DFT results

Be3(PO4)2 (space group C2/c); r2SCAN with spin–orbit coupling; valence spin splitting: 0.00 meV; valence spin splitting coefficient α: 0.00 eV Å; conduction spin splitting: 0.00 meV; conduction spin splitting coefficient α: 0.00 eV Å
EuSe (space group Pm-3m); r2SCAN+rVV10; site moments (Eu): 6.91 μB; site moments (Se): -0.08 μB [lab value: EuSe (NaCl type, Fm-3m): ordered moment = 6.96 μB (for Eu, extrapolated to 0 K)]
CaPd5Ga2 (space group Immm); r2SCAN; permittivity at 633 nm (ε1): -3.8; permittivity at 633 nm (ε2): 22
C12H13BF2O4 (space group P-1); r2SCAN+rVV10; electrons per atom (filled shells, C 2p): 2.7; band centre from the valence band top (filled shells, C 2p): -5.10 eV; electrons per atom (filled shells, H 1s): 0.7; band centre from the valence band top (filled shells, H 1s): -5.50 eV; electrons per atom (filled shells, B 2p): 0.9; band centre from the valence band top (filled shells, B 2p): -7.77 eV
monoclinic Cs6H2BrF3 (space group C2/m); r2SCAN+rVV10; mean Bader charge (Cs): 0.84 e; mean Bader charge (H): -0.77 e; mean Bader charge (Br): -0.81 e; mean Bader charge (F): -0.89 e
monoclinic Cs2PbPuSe4 (space group P2/m); r2SCAN+rVV10; electron effective mass: 6.80 m_e
triclinic C18H28CuN6O10 (space group P-1); r2SCAN+rVV10; mean Bader basin volume (N): 10.8 Å³; mean Bader basin volume (H): 4.6 Å³; mean Bader basin volume (Cu): 10.3 Å³; mean Bader basin volume (C): 9.4 Å³; mean Bader basin volume (O): 17.0 Å³
Na4CoPd3O8 (space group C2/m); r2SCAN+U; Curie temperature: 6.7 K; mean field temperature: 11 K; Curie Weiss temperature: 11 K; magnon bandwidth: 11 meV; spin wave stiffness: 20 meV Å²; exchange stiffness: 0.04 pJ/m
monoclinic La6AsP3S2 (space group C2/m); r2SCAN+rVV10; formation energy: -2.08 eV/atom
tetragonal VFe5Al4 (space group P4/mmm); r2SCAN; resistivity times mean free path along worst axis: 51.0 ×10⁻¹⁶ Ω m²; spin polarisation of current: -43 %
U(PO4)Cl (space group Cmcm); r2SCAN+U; field gradient Vzz (P): 1.83 ×10²¹ V/m²; field gradient's asymmetry (P): 0.34; field gradient Vzz (Cl): 9.45 ×10²¹ V/m²; field gradient's asymmetry (Cl): 0.00; quadrupole coupling size (Cl): 18.7 MHz; highest NQR line (Cl): 9.33 MHz
tetragonal LiBeAs (space group P4/nmm); HSE06; calculated band gap: 1.58 eV